{"formula": "InLa3Ge (110) surface", "sg": "Fmmm", "case": "8.7 Å thick film", "xc": "HISS", "remark": "doubtful: it includes the strain energy of another functional's geometry", "surface energy σ [J/m²]": 1.09}
{"formula": "NpPd2Si2", "sg": "I4/mmm", "xc": "DFT (PBEsol)", "remark": "not the ground state", "DOS within ~0.2 eV of EF [states/eV per atom]": 1.829, "spin polarization near the Fermi level [%]": 61.59, "max. atomic spin moment ms [μ_B]": 3.411}
{"formula": "Cu2WNbTi2", "sg": "P4mm", "xc": "DFT-LDA", "DOS within ~0.4 eV of EF [states/eV per atom]": 0.769}
{"formula": "NbGe2 (0001) surface", "sg": "P6_422", "case": "13.5 Å thick film", "xc": "hybrid DFT (HSE06)", "theoretical energy band gap [eV]": 0.00, "experimental value": "bulk NbGe2 (CrSi2 type, P6222): band gap = 0 eV (metallic, no gap)"}
{"formula": "barite (BaSO4)", "case": "(001) face, 3.6 Å thick film", "xc": "hybrid DFT (HSE06)", "E_vac − E_CBM [eV]": 1.62}
{"formula": "Sb2S2Te", "sg": "R3m", "xc": "HSE06+D3(BJ)", "remark": "doubtful: the k-points may have missed a band edge, or a crossing of bands", "CBM effective mass [mₑ]": 1.70}
{"formula": "Pd3S", "sg": "Cmcm", "case": "substitutional phosphorus on the sulfur site, with 6.25% phosphorus", "xc": "r2SCAN+SOC", "DOS within ~0.4 eV of EF [states/eV per atom]": 0.523}
{"formula": "Ga3NP2", "sg": "I-4m2", "case": "neutral nitrogen-on-phosphorus antisite, 30-atom cell, μi = μi(pure element)", "xc": "DFT (PBEsol)", "formation energy [eV]": -0.05}
{"formula": "YInSe3", "sg": "P3m1", "case": "sheet, 1 layer", "xc": "rVV10", "remark": "doubtful: the gap is so narrow that the bands may be inverted", "hole conductivity effective mass (directional harmonic mean) [mₑ]": 0.358}
{"formula": "B4Te3SeS4", "sg": "P1", "xc": "PET-MAD-S 1.6+D3(BJ) (machine-learned potential)", "volume [Å³ per atom]": 25.8}
{"formula": "UFeAs2", "sg": "P4/nmm", "xc": "TM", "DOS within ~0.2 eV of EF [states/eV per atom]": 0.928, "spin polarization near the Fermi level [%]": 35.47, "max. atomic spin moment ms [μ_B]": 1.197}
{"formula": "InPdPtZr (110) surface", "sg": "F-43m", "case": "6.9 Å thick film", "xc": "r2SCAN+SOC", "work function Φ [eV]": 4.12}
{"formula": "Cu2Ag3 (110) surface", "sg": "P4mm", "case": "8.1 Å thick film", "xc": "DFT-LDA", "remark": "doubtful", "DOS within ~0.2 eV of EF [states/eV per atom]": 0.333}
{"formula": "AlGa7As7Sb", "sg": "R3m", "case": "neutral gallium monovacancy (site 4 of 7), 48-site supercell", "xc": "hybrid DFT (HSE06)", "remark": "doubtful", "net spin magnetization integrated over the cell [μ_B]": 1, "max. atomic spin moment ms [μ_B]": 0.269}
{"formula": "LiCsTeCl6 (11-20) surface", "sg": "P312", "case": "6.6 Å thick film", "xc": "SevenNet-0 (machine-learned potential)", "surface energy σ [J/m²]": 0.10}
{"formula": "Sn2Ta", "sg": "P6_222", "xc": "MACE-MPA-0 (machine-learned potential)", "ΔEf [eV atom⁻¹]": 0.11}